Simulation summary

r2SCAN run on Co9Ge2Si in Immm, (112) surface finished: surface formation energy = 2.03 J/m²
r2SCAN run on Ru2AlSi in P4/mmm, (101) surface plane finished: electron work function = 4.80 eV
HSE06 run on Li2GaRhTi2O8 in P2_12_12_1 finished: calculated energy band gap = 3.79 eV
r2SCAN run on Li2Hf3Te7 in R3, (0001) surface plane (remark: may be polar) finished: surface formation energy = 0.24 J/m²
r2SCAN run on Ba4Mn2O7 in Cmce finished: maximum on-site magnetic moment = 3.10 μ_B, net magnetization = 0.00 T, energy change from FM to the most stable non-FM ordering = -34 meV per magnetic atom
r2SCAN run on α-PbBiVO5 finished: total magnetic moment per atom = 0.00 Bohr magnetons per atom
r²SCAN+rVV10 run on CsSc5Hf2Te12 in P-3 finished: compression modulus = 25 GPa
r2SCAN run on TaPd3 in P6_3/mmc, (0001) surface plane finished: electron work function = 4.80 eV
r2SCAN run on Ag3Ta4O12 in Im-3, neutral O vacancy defect finished: net magnetic moment of the vacancy supercell relative to the pristine supercell = -2.25 μ_B
r2SCAN run on ErNi4B in P6/mmm finished: formation enthalpy = -0.50 eV atom⁻¹
r2SCAN run on zinc germanium arsenide in Pmc2_1 finished: modulus of elasticity in shear = 43 GPa, Young's modulus of elasticity = 106 GPa
HSE06 run on K2Zn3Sb3 in P6_3/mcm finished: calculated energy band gap = 0.00 eV
r2SCAN run on magnesium hydride in P-3m1 finished: total magnetic moment per atom = 0.00 Bohr magnetons per atom
HSE06+D3 run on indium(I) iodide in Cmcm finished: calculated direct band gap = 1.45 eV, calculated band gap including spin-orbit coupling = 1.26 eV, ρ = 5.82 g/cm^3; vs experiment: density = 5.32 g/cm³
r2SCAN run on Chevrel-phase KMo6S8, (10-11) surface plane (remark: on (10−11), next to Mo and S) finished: dissociative adsorption barrier of gas-phase H2 (r2SCAN) = 0.5 eV, dissociation barrier of adsorbed H2 (r2SCAN) = 0.82 eV, r2SCAN transition-state energy for H2 dissociation = 0.50 eV, r2SCAN energy of H2 fragments coadsorbed on neighboring sites = 0.44 eV
r²SCAN+rVV10 run on Na3VSe4 in P-42_1c finished: formation enthalpy = -1.08 eV atom⁻¹
r2SCAN run on Na8HgTe4 in P4/mmm finished: electronic contribution to the dielectric constant from r2SCAN = 5.11
r2SCAN run on Mg3W2N6 in C2/m finished: V/N = 10.8 Å3/atom
RPBE run on Hf2Ru5Ga2 in P-3m1, (11-20) surface plane finished: N adsorption energy (RPBE) = -1.31 eV
r2SCAN run on RhPdCu2ZnAl3 in P4mm finished: formation enthalpy = -0.60 eV atom⁻¹
r²SCAN+rVV10 run on ordered Ga3.5Al3.5O9 in R32 finished: modulus of elasticity in shear = 41 GPa, Young's modulus of elasticity = 112 GPa
r2SCAN run on Hf3Hg2C2 in R-3m finished: V/N = 16.5 Å3/atom
r2SCAN run on Ti9In4C6 in P6_3/mmc, (0001) surface plane finished: electron work function = 4.19 eV
HSE06 run on Ta2VO6 in I4_1/amd finished: ρ = 7.47 g/cm^3, energy above the convex hull of competing phases = 92 meV atom⁻¹